{"formula": "germanium telluride", "case": "two-dimensional (2D) nanosheet, both in-plane lattice constants changed by +0.5%", "xc": "DFT (PBEsol)", "mean nearest-neighbor separation [angstrom]": 2.695, "distance between the outermost atomic planes [angstrom]": 3.022, "shortest bond length from Te to its first coordination sphere [angstrom]": 2.695, "first-shell Te bond distance (max.) [angstrom]": 3.129}
{"formula": "KNaSe", "sg": "F-43m", "case": "in the RbNaSe lattice", "xc": "DFT (r2SCAN)", "mean nearest-neighbor separation [angstrom]": 3.269, "average K-site bond length (4 nearest neighbors) [angstrom]": 3.269}